Simulation summary

Hf2CrMn3 (R-3m, no. 166), uniaxially strained by +1.5% along [1-100], zero transverse strain by DFT (PBEsol) -> magnetic moment per atom 0.34 Bohr magnetons per atom